## a-InZnO (In:Zn = 5:1), O atom (bonded to 3 In; 3.55 Å from the defect) at interstitial H (charge +1; as a hydroxyl; nearest metals In at 2.4 Å, Zn at 2.5 Å, In at 2.6 Å, Zn at 2.9 Å and In at 3.2 Å)
LAK on r2SCAN geometries results
remark: such values missed their lab check; a learned potential made the glass
¹⁷O quadrupolar coupling constant C_Q: 5.38 MHz

## amorphous In-Zn oxide (In:Zn = 1:3), O atom (bonded to 2 In and 2 Zn; 2.75 Å from the defect) at an O vacancy holding one H (charge -1; as H on metal; the missing O was bonded to 2 In and 2 Zn; nearest metals Zn at 1.8 Å, In at 2.0 Å, In at 2.3 Å, Zn at 2.4 Å and Zn at 3.3 Å)
LAK on r2SCAN geometries results
remark: such values missed their lab check; a learned potential made the glass; it may ionize in a larger cell; metals trap two of the electrons, and in HSE06 such forms are almost never as stable as charge +1
¹⁷O quadrupolar coupling constant C_Q: 1.13 MHz

## a-InGaZnO4 cooled at a rate of 270 × 10¹² K/s, O atom (bonded to 1 In, 1 Ga and 2 Zn at 1.98 to 2.15 Å), quenched, defect-free, sample ID 6
r²SCAN results
remark: such values missed their lab check; a learned potential made the glass
¹⁷O quadrupolar coupling constant C_Q: -2.75 MHz
quadrupolar asymmetry: 0.12

## amorphous mixed oxide of indium, gallium and zinc in the atomic proportions 3:1:2, O atom (bonded to 2 In, 1 Ga and 1 Zn; 2.51 Å from the defect) at an O vacancy (charge 0; the missing O was bonded to 3 In and 1 Zn; nearest metals Zn at 1.5 Å, In at 2.0 Å, In at 2.4 Å, In at 2.7 Å and In at 3.4 Å)
HSE06 on r2SCAN geometries results
remark: such values missed their lab check; a learned potential made the glass; includes a lasting rearrangement of the glass
¹⁷O quadrupolar coupling constant C_Q: 3.51 MHz

## amorphous mixed oxide of indium, gallium and zinc in the atomic proportions 10:1:1, O atom (bonded to 2 In and 1 Zn; 3.36 Å from the defect) at an O vacancy holding one H (charge -1; as H on metal; the missing O was bonded to 3 In; nearest metals In at 2.1 Å, In at 2.1 Å, In at 3.1 Å, In at 3.6 Å and Ga at 3.7 Å)
r²SCAN results
remark: such values missed their lab check; a learned potential made the glass; it may ionize in a larger cell; metals trap two of the electrons, and in HSE06 such forms are almost never as stable as charge +1; includes a lasting rearrangement of the glass
¹⁷O quadrupolar coupling constant C_Q: 4.67 MHz
quadrupolar asymmetry: 0.75

## amorphous mixed oxide of indium, gallium and zinc in the atomic proportions 1:1:2, O atom (bonded to 1 Ga and 3 Zn at 1.92 to 2.02 Å), quenched, defect-free, sample ID 3
HSE06 on r2SCAN geometries results
remark: such values missed their lab check; a learned potential made the glass
¹⁷O quadrupolar coupling constant C_Q: 0.99 MHz

## a-GaZnO (Ga:Zn = 1:1), O atom (bonded to 2 Ga and 1 Zn; 2.32 Å from the defect) at an O vacancy (charge +2; the missing O was bonded to 2 Ga and 1 Zn; nearest metals Ga at 1.9 Å, Ga at 2.0 Å, Zn at 2.2 Å, Zn at 3.1 Å and Ga at 3.2 Å)
LAK on r2SCAN geometries results
remark: such values missed their lab check; a learned potential made the glass; the sign means little, as η is near 1
¹⁷O quadrupolar coupling constant C_Q: 4.81 MHz

## a-InGaO (In:Ga = 1:1), O atom (bonded to 3 In and 1 Ga; 3.31 Å from the defect) at interstitial H (charge -1; as H on metal; nearest metals In at 1.8 Å, Ga at 2.1 Å, In at 2.3 Å, Ga at 3.3 Å and In at 3.4 Å)
r²SCAN results
remark: such values missed their lab check; a learned potential made the glass; usually not the lowest form at this charge
¹⁷O quadrupolar coupling constant C_Q: 4.37 MHz
quadrupolar asymmetry: 0.35

## a-InGaO (In:Ga = 3:1), O atom (bonded to 4 In at 2.12 to 2.35 Å), quenched, defect-free, sample ID 1
LAK on r2SCAN geometries results
remark: such values missed their lab check; a learned potential made the glass; the sign means little, as η is near 1
¹⁷O quadrupolar coupling constant C_Q: 1.74 MHz

## amorphous mixed oxide of indium, gallium and zinc in the atomic proportions 3:2:1, O atom (bonded to 1 In, 2 Ga and 1 Zn; 3.14 Å from the defect) at an O vacancy holding two H (charge +2; as one H on metal and a hydroxyl; the missing O was bonded to 2 In and 1 Zn; nearest metals In at 1.9 Å, Zn at 2.3 Å, In at 2.6 Å, Ga at 2.9 Å and Ga at 3.3 Å)
LAK on r2SCAN geometries results
remark: such values missed their lab check; a learned potential made the glass
¹⁷O quadrupolar coupling constant C_Q: -2.48 MHz

## amorphous mixed oxide of indium, gallium and zinc in the atomic proportions 3:1:1, O atom (bonded to 3 In and 1 Zn; 3.99 Å from the defect) at interstitial H (charge +1; as a hydroxyl; nearest metals In at 2.6 Å, In at 2.6 Å, In at 2.8 Å, In at 2.9 Å and In at 3.1 Å)
LAK on r2SCAN geometries results
remark: such values missed their lab check; a learned potential made the glass
¹⁷O quadrupolar coupling constant C_Q: 2.74 MHz

## amorphous In-Ga-Zn oxide (In:Ga:Zn = 2:1:1), O atom (bonded to 1 In, 1 Ga and 1 Zn; 2.74 Å from the defect) at an O vacancy (charge +2; the missing O was bonded to 4 In; nearest metals In at 2.1 Å, In at 2.2 Å, In at 2.6 Å, In at 2.9 Å and In at 3.5 Å)
HSE06 on r2SCAN geometries results
remark: such values missed their lab check; a learned potential made the glass
¹⁷O quadrupolar coupling constant C_Q: 3.15 MHz

## amorphous mixed oxide of indium, gallium and zinc in the atomic proportions 4:2:3, O atom (bonded to 2 Ga and 1 Zn; 3.68 Å from the defect) at an O vacancy holding two H (charge 0; as two H on metals; the missing O was bonded to 4 In; nearest metals In at 2.1 Å, In at 2.2 Å, In at 2.6 Å, In at 2.6 Å and In at 3.3 Å)
r²SCAN results
remark: such values missed their lab check; a learned potential made the glass
¹⁷O quadrupolar coupling constant C_Q: 5.83 MHz
quadrupolar asymmetry: 0.10

## amorphous In2O3 (a-In2O3), O atom (bonded to 4 In; 2.90 Å from the defect) at interstitial H (charge +1; as a hydroxyl; nearest metals In at 2.5 Å, In at 2.6 Å, In at 2.7 Å, In at 2.8 Å and In at 3.0 Å)
LAK on r2SCAN geometries results
remark: such values missed their lab check; a learned potential made the glass
¹⁷O quadrupolar coupling constant C_Q: 2.14 MHz

## amorphous Ga-Zn oxide (Ga:Zn = 1:2), O atom (neighbours Ga at 1.85 Å (which has 4 O), Zn at 1.98 Å (4 O), Zn at 2.00 Å (4 O), Zn at 2.31 Å (4 O); 3.37 Å from the defect) at an O vacancy holding one H (charge +1; as H on metal; the missing O was bonded to 2 Ga and 1 Zn; nearest metals Ga at 1.8 Å, Zn at 1.9 Å, Zn at 2.5 Å, Ga at 3.2 Å and Zn at 3.6 Å)
LAK on r2SCAN geometries results
remark: such values missed their lab check; a learned potential made the glass; includes a lasting rearrangement of the glass
¹⁷O quadrupolar coupling constant C_Q: 2.61 MHz
quadrupolar asymmetry: 0.18

## amorphous mixed oxide of indium, gallium and zinc in the atomic proportions 5:1:3, O atom (bonded to 2 In and 2 Zn; 3.00 Å from the defect) at an O vacancy holding one H (charge -1; as H on metal; the missing O was bonded to 1 Ga and 2 Zn; nearest metals Zn at 2.0 Å, Zn at 2.0 Å, Ga at 2.1 Å, In at 2.6 Å and Ga at 3.3 Å)
HSE06 on r2SCAN geometries results
remark: such values missed their lab check; a learned potential made the glass; metals trap two of the electrons, and in HSE06 such forms are almost never as stable as charge +1
¹⁷O quadrupolar coupling constant C_Q: 2.61 MHz